{"compound": "ordered Sc0.2In0.6Ga0.2N(11-20) surface", "space_group": "R3m, No. 160", "system": "d_slab = 3.4 Å", "method": "r²SCAN+rVV10", "VBM depth below vacuum [eV]": 4.91}
{"compound": "AlB2-type HfB2", "space_group": "P6/mmm", "system": "Cr substituting for Hf, 1 in 8", "method": "PBEsol+DMFT", "largest local d moment surviving at long times in the paramagnet [Bohr magnetons]": 1.021, "instantaneous d-shell moment (maximum over sites) [Bohr magnetons]": 2.226}
{"compound": "ScZrPd4Ga2", "space_group": "P-6m2", "system": "neutral Sc-on-Zr antisite, 32-atom cell, from the pure elements", "method": "r²SCAN", "formation energy [eV]": -0.36}
{"compound": "Ca2Sc2Sb2P", "space_group": "I4/mmm, No. 139", "system": "neutral P antisite on the Sb site, 35-atom supercell", "method": "MS-PBEl", "DOS within ~0.4 eV of EF [states/eV per atom]": 0.577}